First-principles data

At the DFT-HSE06 level, a neutral copper vacancy (VCu) (site 1 of 7) in Cu14ZnGe (space group Amm2) (48-atom supercell, referenced to the pure elements) (remark: doubtful: it includes the strain energy of another functional's geometry) shows a formation energy of 1.13 eV. According to r2SCAN-L, Nb2AgF12 (space group P-1) has an electronic DOS in a window of about ±0.4 eV centered on the Fermi energy of 0.199 states/eV per atom. At the DFT-PBEsol level, a neutral indium vacancy (VIn) (site 1 of 3) in In3Ga5P7As (space group Pmm2) (supercell size: 32 atoms) (remark: doubtful) shows a net μ_spin per cell of 0.302 μ_B and a largest on-site spin moment of 0.030 μ_B. According to MACE-MPA-0 (machine-learned potential), substitutional gold on the cobalt site (AuCo) (next to 10 Co and 2 Cu) in Co6Cu (space group C2/m) (1 out of 30) has a substitution energy E_sub of 0.78 eV. According to DFT-PBEsol, a (110)-oriented CoPd2Al3 surface (space group P4/mmm) (6.2 Å slab) has a specific surface energy of 1.74 J/m². At the DFT-r2SCAN level, substitutional gold on the cadmium site (AuCd) (site 1 of 3) in Cd3HgSe4 (space group Pm) (1 out of 12) (remark: doubtful) shows a net μ_spin per cell of 0.250 μ_B and a largest on-site spin moment of 0.058 μ_B. At the PET-OMat-S (machine-learned potential) level, substitutional sulfur on the selenium site (SSe) in Sn3SeTe2 (space group P-3m1) (1 out of 4) shows a substitution energy E_sub of 0.08 eV. At the DFT-PBEsol level, a (110)-oriented Nb2CrRu surface (space group P4/mmm) (4.4 Å slab) shows a work function Φ of 4.43 eV. At the DFT-HSE06 level, a neutral silver antisite on the selenium site (AgSe) in SrScAgSeTe2 (space group Cmcm) (supercell size: 36 atoms) shows a calculated widest gap in the density of states around EF of 1.371 eV and a calculated HOMO-LUMO energy gap ΔEHL of 0.000 eV. At the mBEEF level, a neutral lithium vacancy (VLi) in RbLi2F3 (space group I4/mmm) (30-atom supercell, referenced to the pure elements) (remark: doubtful: it includes the strain energy of another functional's geometry) shows a formation energy of 6.66 eV. According to DFT-r2SCAN, a (110) film of Ta3Cr (about 9 Å thick, with Mo for the outermost Cr) has a work function Φ of 4.83 eV. According to DFT (LDA), substitutional vanadium on the copper site in khatyrkite (Al2Cu) (25% V substitution) has an electronic DOS in a window of about ±0.4 eV centered on the Fermi energy of 0.516 states/eV per atom. At the PBEsol+DMFT level, Co2AgAl2 (space group R3m) shows a maximum dynamically screened moment of a d shell in the paramagnetic state of 0.707 μ_B and a maximum equal-time d-shell moment of 1.550 μ_B. According to DFT-r2SCAN, a (101)-oriented MgZr5Zn4 surface (space group P4/mmm) (6.5 Å slab) has an electronic DOS in a window of about ±0.2 eV centered on the Fermi energy of 0.895 states/eV per atom. At the DFT-PBEsol level, substitutional zirconium on the magnesium site (ZrMg) in hexagonal magnesium diboride (1 out of 24) shows a substitution energy E_sub of -2.43 eV. According to HISS, a 2D form of W3MoS4Te4 (space group Cm) (N = 2 layers) has a calculated band gap of 1.77 eV. According to DFT-HSE06, a neutral Ga-on-Cu antisite (next to 7 Cu, 4 Ga and 1 Ge) in Cu4GaGe (space group C2/m) (24-atom cell, from the pure elements) (remark: doubtful: it includes the strain energy of another functional's geometry) has a formation energy of 0.55 eV. At the DFT-PBEsol level, the (001) surface of RbAuBr4 (space group P21/c) (8.7 Å film) shows an electron affinity of 5.13 eV. At the HISS level, a (110)-oriented Mg2TaPt3 surface (space group P4/mmm) (8.1 Å slab) shows a calculated band gap of 0.00 eV. At the HSEsol level, Mn substituting for W in TaWMo3N5 (space group P3m1) (1 in 4) shows a largest on-site spin moment of 3.930 μ_B. According to MS0, substitutional phosphorus on the oxygen site (PO) (2-fold site) in InSeO3F (space group P2_1/m) (1 out of 12) has a net μ_spin per cell of 1 μ_B and a largest on-site spin moment of 0.363 μ_B. At the DFT-PBEsol level, NaCd2InS4 (space group I-42m) shows a ΔHf of -0.75 eV atom⁻¹. According to DFT-r2SCAN, substitutional mercury on the silver site (HgAg) (3-fold site) in Ca2RuAg3O6 (space group C2/m) (1 out of 9) (remark: not the ground state) has a net μ_spin per cell of 8 μ_B and a largest on-site spin moment of 1.735 μ_B. According to Stillinger-Weber (force field), Cd2Hg4Zn6Te5Se7 (space group C2) has a bulk modulus B of 58 GPa.